Simulation summary

HfTa5Ni6Al6 (space group Cm)
functional: r²SCAN
density: 10.50 g/cm³
energy above competing phases: 28 meV/atom
cohesive energy: 5.81 eV/atom
states at Fermi level: 0.71 per eV per atom

Y2Cu3Ga (space group Fmmm)
functional: r²SCAN
density: 6.41 g/cm³
energy above competing phases: 39 meV/atom
cohesive energy: 4.17 eV/atom
states at Fermi level: 0.62 per eV per atom